DFT results

pristine RuO₂(110), ordered monolayer of the carboxylic acid C5H10O2 (R-COOH → RCOO* + H*, R = butyl, H* on a surface anion), Γ = 3.4 molecules nm⁻², 2/cell by BEEF-vdW on rev-vdW-DF2 geometries (remark: not checked against measurements; r2SCAN+rVV10's magnetism here may be an artefact; without spin, though the layer may be magnetic) => reaction energy per molecule relative to the uncoated surface and gas-phase molecules (negative = favorable) -2.10 eV
cubic Mo₃Al [Pm-3n, No. 223], freestanding [110]-oriented nanowire, 0.64 nm in diameter,, 15-atom Al₄Mo₁₁ repeat unit by r²SCAN => average change in bond distances from the unrelaxed bulk cut to the optimized geometry -2.7 %, max. NW cross-sectional width (nucleus to nucleus) 5.2 angstrom